Within HSE06, Zn2SSe in Cm (Cm configuration, 61% heteroatomic pairs) (remark: doubtful: it includes the strain energy of another functional's geometry) is found to have an E − E(Cm order, 44% unlike pairs) of -2.901 meV per atom.